(6 2 1) Nb$_3$Ga surface (P4/mmm) by r2SCAN => surface energy σ 2.3 J/m²
(1 0 3) Li$_2$HgZn$_2$SnS$_6$ surface (P$\bar{4}$) by r2SCAN => surface energy σ 0.5 J/m²
Ca7Cd4Sb4Te5 (P-3m1), (01-13) surface by r2SCAN+rVV10 => surface energy σ 0.6 J/m²
Ca4InO (Cmcm), (130) surface by r2SCAN+rVV10 => surface energy σ 0.8 J/m²
(11$\bar{2}$6) PdHfTi$_2$S$_6$ surface (R$\bar{3}$) by r2SCAN => surface energy σ 0.5 J/m²
(0 0 1) Ag$_{47}$SbS$_{24}$ surface (Amm2), another cut by r2SCAN => surface energy σ 0.3 J/m²
(11$\bar{2}$0) Ni$_4$Zn$_2$AlGe surface (R$\bar{3}$m), no spin by r2SCAN => surface energy σ 1.4 J/m²
Ca3SnSe4 (Cmmm), (021) surface by r2SCAN => surface energy σ 0.4 J/m²
SnGeTe2 (R3m), (10-14) surface by r2SCAN => surface energy σ 0.2 J/m²
(10$\bar{1}$4) KAlSi$_3$CS$_6$ surface (R3m) by r2SCAN+rVV10 (remark: may be polar) => surface energy σ 0.7 J/m²
(1 1 0) ZnBeSe$_2$ surface (Pm) by r2SCAN => surface energy σ 0.4 J/m²
(0001) Hf$_3$Ti$_2$N$_6$ surface (P6$_3$/mmc) by r2SCAN => surface energy σ 0.5 J/m²
(0001) ordered SrGa$_{0.5}$Al$_{0.5}$ surface (P6$_3$/mmc) by r2SCAN+rVV10 => surface energy σ 0.4 J/m²
(1 1 2) Cs$_2$GeCl$_4$ surface (Pnma) by r2SCAN+rVV10 => surface energy σ 0.3 J/m²
(10$\bar{1}$0) Hf$_5$As$_4$ surface (P6$_3$/mcm) by r2SCAN => surface energy σ 1.2 J/m²
(2 1 0) CaHfTeO$_6$ surface (Pna2$_1$) by r2SCAN => surface energy σ 1.2 J/m²
(10$\bar{1}$2) Ca$_5$As$_3$ surface (P6$_3$/mcm) by r2SCAN+rVV10 => surface energy σ 0.8 J/m²
(11$\bar{2}$1) Ru$_3$B$_2$ surface (P$\bar{6}$2m) by r2SCAN => surface energy σ 2.9 J/m²
(1 1 0) La$_3$GeC surface (Pm$\bar{3}$m) by r2SCAN+rVV10 (remark: perhaps lowered by a distortion) => surface energy σ 0.8 J/m²
Ba$_{12}$Sr$_4$Ca$_7$Mo$_8$O$_{45}$(BO$_3$) (P1), (0 0 1) slab by r2SCAN => surface energy σ 0.8 J/m²
LiCuO2 (C2/m), (10-1) surface by r2SCAN+U+rVV10 => surface energy σ 0.5 J/m²
(0 2 1) Cu$_3$AlSiSe$_5$ surface (Cc) by r2SCAN => surface energy σ 0.4 J/m²
(1 2 $\bar{1}$) Ag$_{13}$Zn$_2$ surface (P$\bar{1}$) by r2SCAN => surface energy σ 0.9 J/m²
(0 0 1) WPt$_8$Cu surface (I4/mmm) by r2SCAN => surface energy σ 1.8 J/m²
Y4Mg3Si2 (P2/m), (10-1) surface by r2SCAN => surface energy σ 0.9 J/m²
(0001) Cu$_2$Ga surface (P$\bar{6}$2m) by r2SCAN => surface energy σ 1.2 J/m²
(1 5 0) HfZr$_2$CN$_2$ surface (Immm) by r2SCAN => surface energy σ 1.9 J/m²
(0001) Y$_5$Zr$_2$N$_6$F$_2$ surface (R$\bar{3}$m) by r2SCAN => surface energy σ 0.1 J/m²
(1 1 0) BaMg$_2$Al$_2$N$_4$ surface (P4/m), another cut by r2SCAN => surface energy σ 1.7 J/m²
(1 0 1) Cu$_2$Cd$_3$Ge$_4$S$_{12}$ surface (I$\bar{4}$) by r2SCAN => surface energy σ 0.5 J/m²
(0 1 0) Zn$_2$I$_3$F surface (Cmc2$_1$) by r2SCAN => surface energy σ 0.0 J/m²
FeZn2 (P4/mmm), (111) surface by r2SCAN => surface energy σ 1.2 J/m²